First-principles data

* WMoTaC3 (P-6, no. 174), at the lattice parameters of WMoCrC3: HSE06 calculated band gap 0.00 eV
* MgTa2Se6 (Imm2, no. 44): GGA-PBEsol formation energy -0.61 eV per atom
* rock-salt indium(II) selenide, (001)-plane biaxial strain: +0.75%: PBEsol+SOC electronic density of states near the Fermi level (within about 0.2 eV) 0.487 states/eV per atom, mean Fermi speed 8.641 10⁵ m/s
* TaVIr2 (I-4m2), on the lattice of TaCoIr2: GGA-PBEsol (remark: without LO-TO splitting) highest-frequency Γ mode without LO–TO splitting 300 1/cm